| formula | space group | system | functional | remark | result |
|---|---|---|---|---|---|
| Mg3Hg2Se5 | I-4m2 | - | a fit to the RPA's screening (on r2SCAN's bands) | - | screening wave vector 1.14 Å⁻¹ |
| ZrRh₂Cu | P4/mmm, no. 123 | - | r²SCAN | - | degree of current spin polarization (negative when minority-spin dominated) 0.00 %; ω_p,min over all directions 3.75 eV; ħω_p (largest principal component) 4.61 eV; bulk resistivity times mean free path, ρ_0λ 11.6 10⁻¹⁶ Ω m²; ρ × λ (best axis) 9.9 10⁻¹⁶ Ω m²; ρ_0λ along the worst transport axis 17.7 10⁻¹⁶ Ω m² |
| ScAg2Sn | P4/mmm | - | r²SCAN | - | calculated density 7.92 g/cc; decomposition energy (negative if stable) 98 meV per atom; crystal binding energy relative to isolated atoms 3.53 eV atom⁻¹; DOS at E_F 0.49 per eV per atom |
| YMoN₂ | P2/c, no. 13 | - | HSE | - | calculated direct band gap 1.29 eV |
| LuBiO₄ | P4/nbm, no. 125 | S interstitial (Sᵢ) | the study of a defect (r2SCAN, against HSE06's band edges) | - | defect formation energy (DFE) with E_F at the center of the band gap, under defect-favoring growth conditions 1.48 eV; interstitial formation energy at mid-gap (elemental reference) -4.84 eV |
| PrPt2In6Sn | I4/mmm | - | r2SCAN+rVV10 | - | ΔE_f -0.60 eV atom⁻¹ |
| BiSb3S6 | P21/m | (10-3) surface | r2SCAN+rVV10 | - | surface energy σ 0.33 J m-2 |
| SrCu4Zn8 | I4/mmm | - | r²SCAN | - | calculated E_gap 0.00 eV |
| Sc₃NiAl₃Si₂ | P6̄2m, no. 189 | - | r²SCAN | - | cell volume per atom 16.4 Å^3/atom |
| ZrCuSn | Pnma, no. 62 | - | r2SCAN+rVV10 | - | total magnetic moment per atom 0.00 μB/atom |
| Ti₁₆Fe₁₅Ge | Fm3̄m, no. 225 | dilute-limit Ge incorporation | r²SCAN | with the Ge on Ti | dopant solution enthalpy ΔH_sol at the solid solubility limit 1.32 eV |
| Rb4OBr2 | P-62m | - | r2SCAN+rVV10 | - | rigidity modulus 7 GPa; Young's modulus E 20 GPa |
| Sr₃Lu₄O₉ | R3̄, no. 148 | - | r2SCAN+rVV10 | - | ΔE_f -3.53 eV atom⁻¹ |
| Sc₅Si₃ | P6₃/mcm, no. 193 | Ga interstitial (Gaᵢ) | r²SCAN | - | single-atom gallium binding energy in the host -0.54 eV; relaxation volume Ω_rel of an interstitial gallium atom 18.3 Å3; total magnetic moment of the cell with one extra Ga atom relative to the pristine cell 0.00 Bohr magnetons |
| Ba₃Bi₂O₈ | R3̄m, no. 166 | - | HSE06 with spin-orbit coupling where it matters, at 300 K | - | electron density-of-states effective mass (HSE06) 0.40 m₀ |
| Ag₃SbTe₃ | R3̄, no. 148 | neutral Te vacancy (VTe) | r2SCAN+rVV10 | - | ΔM_tot per vacancy 0.00 Bohr magnetons |
| β-oxovanadium(IV) sulfate | Pnma, no. 62 | (101) surface | r2SCAN+U | - | ionization potential (IP) 7.17 eV |
| Au₂Ge | Cmmm, no. 65 | (010) surface | r²SCAN | - | workfunction 4.83 eV |
| Ti₂InN MAX phase | - | Se interstitial (Seᵢ) | r²SCAN | with one N atom pushed out of its site | relaxation volume Ω_rel of an interstitial selenium atom 33.1 Å3 |
| silver orthosilicate (Ag₄SiO₄) | P4₂/n, no. 86 | - | HISS | - | band gap calculated with HISS 2.50 eV; calculated HISS minimum direct gap minus fundamental gap 0.58 eV |
| TmPt₂Si | Pnma, no. 62 | - | r²SCAN | 4f levels left out | calculated E_gap 0.00 eV |
| In₂O₂(TeO₃) | P2₁/c, no. 14 | (111̄) surface | r²SCAN | - | surface energy σ 0.74 J m-2 |
| Mg₂Ag₆Ga | P4₂/mnm, no. 136 | - | DFT-LDA | - | ΔE_f -0.18 eV atom⁻¹ |
| La3Zn2 | P4/mbm | - | r²SCAN | - | ΔE_f -0.20 eV atom⁻¹ |
| Ga3AlN4 | Cm | Ag on Ga's site | r2SCAN, against HSE06's band edges | - | E_C − E_D 2.92 eV |
| Li2AcCu9 | P4/mbm | - | r²SCAN | - | total magnetic moment per atom 0.00 μB/atom |
| Ti₇Nb₈PdC₁₆ | P1̄, no. 2 | - | r²SCAN | - | ΔE_f -0.66 eV atom⁻¹ |
| ordered W₀.₁₂₅Mo₀.₈₇₅ | Im3̄m, no. 229 | (411) surface | r²SCAN | - | surface energy σ 3.47 J m-2 |
| B2 ScIr | - | (100) surface | r²SCAN | - | surface energy σ 2.29 J m-2 |
| B2 TiOs | Pm3̄m, no. 221 | (210) surface | r²SCAN | - | workfunction 4.08 eV |
| Al2Te2Se | Cc | - | r²SCAN | - | total magnetic moment per atom 0.00 μB/atom |
| La2Au3Sb | Pmm2 | - | r2SCAN+rVV10 | - | elongation of the Wulff shape 1.01; flatness of the Wulff polyhedron 1.31; weighted surface energy of the Wulff shape 0.943 J m-2; formation energy E_f of 5 nm NPs -0.746 eV atom⁻¹; sphericity of the equilibrium crystal shape 0.91 |